cesium hexafluoroaurate [R-3m], (11-20) surface plane, 12.1 Å film / HSE06 / theoretical bandgap: 4.6 eV
Zr4TeSe3 [Pmm2] / PBEsol / theoretical bandgap: 0.0 eV
CaGdLi2Pb2 [C2/m] / HSE06 / theoretical bandgap: 0.0 eV
Ag2Au2La [I4/mmm], (100) surface plane, 8.0 Å film / EV93 / theoretical bandgap: 0.0 eV
Hf2WSi2 [P4/mbm], (100) surface, 16.5 Å film / HSE06 / theoretical bandgap: 0.0 eV
HfSnSe4 [P21/m], sheet, 1 layer / HSE06+D3 / theoretical bandgap: 1.4 eV
SnZrScC [P-6m2], (11-20) surface plane, 6.7 Å film / PBEsol / theoretical bandgap: 0.0 eV
SrCa2Ga2 [I4/mmm], (100) surface, 12.1 Å film / HSEsol / theoretical bandgap: 0.0 eV
Cd5ZnNiMn [Amm2] / PBEsol / theoretical bandgap: 0.0 eV
nadorite (PbSbO2Cl) / PBE0 / theoretical bandgap: 3.5 eV
Nb2YO6 [C2/m], (010) surface plane, 5.7 Å film / HSE06 / theoretical bandgap: 0.0 eV
MoVTaC2 [R3m], (11-20) surface plane, 7.6 Å film / PBEsol / theoretical bandgap: 0.0 eV
TiAlN [I-4m2] / optB86b-vdW / theoretical bandgap: 0.0 eV
Ag4CoSc5 [P4/mmm], (101) surface plane, 9.6 Å film / PBEsol / theoretical bandgap: 0.0 eV
Ni2RhSc4 [R-3m], (0001) surface plane, 21.6 Å film / vdW-DF-cx / theoretical bandgap: 0.0 eV
ZnMgS2 [P3m1] / evGW0@PBEsol / theoretical bandgap: 4.1 eV
Ti6AsPO [Cm] / HSE06 / theoretical bandgap: 0.0 eV
GaZnAsS [R3m], (11-20) surface plane, 17.6 Å film / sX-LDA / theoretical bandgap: 1.8 eV
alumina [P2_1/c] / HSE12s / theoretical bandgap: 6.6 eV; vs experimental value: Al2O3 (α, R-3c): band gap 8.7 eV (single crystal)
MgAuZn2 [I-4m2], (100) surface, 6.1 Å film / HSE06 / theoretical bandgap: 0.0 eV
MnAsSe [P2_1/c], (001) surface plane, 5.3 Å film / PBEsol / theoretical bandgap: 0.0 eV
ZnBa3N2O [P4/mmm] / WC / theoretical bandgap: 0.4 eV
Au3Ga2Al [Pmmn], (001) surface, 5.2 Å film / HSE06 / theoretical bandgap: 0.0 eV
PdPtZr6 [I4/mmm], (100) surface plane, 4.7 Å film / PBEsol / theoretical bandgap: 0.0 eV